With r2SCAN, we obtain for K2Cd2Si2O7 (P-31m) an electron effective mass in the ab plane of 0.41 mₑ and an electron effective mass along [001] of 0.46 mₑ.
Calculations on LiTl2MnBr6 (P2_1/c) with r2SCAN+U+rVV10 yield a Mn magnetic moment of 4.09 μ_B.
Calculations on Hf2Zr7Rh2 (C2/m) with r2SCAN yield a total spin moment (SOC included) of 0.11 μB per formula unit.
With r2SCAN shifted to the HSE06 gap, we obtain for RbScCr2O8 (C2/m) a n(0) of 1.94, a high-frequency dielectric constant ε∞ of 3.75, a 589 nm refractive index of 2.02, a birefringence Δn at long wavelengths of 0.034, a Δn(589 nm) of 0.033 and a Vd of 16.
Calculations on Yb3SbBr3 (Pm-3m) with r2SCAN+rVV10 yield a small-sphere absorption in water over the 400–700 nm range of 9.1 μm²/μm³ and a small-sphere absorption in water over the 700–1350 nm range of 5.9 μm²/μm³.
With HSE06, we obtain for SrEu2Ti2O7 (I4/mmm) a calculated E_gap of 0.59 eV.
Calculations on CaIrIn3Ga (Pmma) with r2SCAN yield an avg. Bader charge (Ca) of 1.38 e, an avg. Bader charge (Ir) of -1.45 e, an avg. Bader charge (In) of 0.09 e and an avg. Bader charge (Ga) of -0.20 e.
Calculations on BaGa2Si2 (Cmcm) with r2SCAN yield a resistivity × MFP, worst axis of 75.2 ×10⁻¹⁶ Ω m².
Calculations on Sc2ZrAl3 (Imma) with r2SCAN yield a Fermi-level density of states of 0.63 per eV per atom.
With r2SCAN, we obtain for BaOs2O6 (P-31m) a 5p orbital population per Ba atom (occupied states) of 5.9, a normalized first moment of the occupied Ba 5p projected density of states about the VBM of -11.99 eV, a 5d orbital population per Os atom (occupied states) of 5.3, a normalized first moment of the occupied Os 5d projected density of states about the VBM of -4.45 eV, a 2p orbital population per O atom (occupied states) of 4.9 and a normalized first moment of the occupied O 2p projected density of states about the VBM of -4.45 eV.
Calculations on CaYRh2In4 (Amm2) with r2SCAN yield a Vzz at the Ca nucleus of 2.92 ×10²¹ V/m², an asymmetry parameter η of the Ca EFG tensor of 0.96, a modulus of the calcium nuclear quadrupole coupling e²Qq/h of 2.89 MHz, a highest NQR transition frequency for Ca of 0.557 MHz, a Vzz at the Y nucleus of 8.27 ×10²¹ V/m² and an asymmetry parameter η of the Y EFG tensor of 0.83.
Calculations on ScGa3 (R-3m) with r2SCAN yield a mean imaginary part of the interband dielectric function from 800 to 2500 nm of 63.
Calculations on Sr4Bi6Se13 (P21/m) with r2SCAN+rVV10 shifted to the HSE06 gap yield a n(0) of 3.48, a high-frequency dielectric constant ε∞ of 12.1, a 589 nm refractive index of 4.56, a birefringence Δn at long wavelengths of 0.484, a Δn(589 nm) of 1.353 and a photon energy hν at the 1 per micron onset of direct absorption of 0.92 eV.
Calculations on Hf6MoIn5 (Cmmm) with r2SCAN yield an avg. Bader vol. (Hf) of 17.8 Å3, an avg. Bader vol. (Mo) of 22.9 Å3 and an avg. Bader vol. (In) of 24.2 Å3.
Calculations on C10H14N2O4S (P-1) with r2SCAN+rVV10 yield a DOS effective mass md* of the conduction band of 6.0 mₑ, an effective density of states for electrons at room temperature of 3.7e+20 per cm³, a CB1–CB2 separation of 0.01 eV, a hole effective mass of 22 mₑ, a valence-band density-of-states effective mass of 13 mₑ and an effective density of states in the valence band at room temperature of 1.2e+21 per cm³.
With r2SCAN, we obtain for EuZnIO6 (P312) a me* of 7.70 mₑ.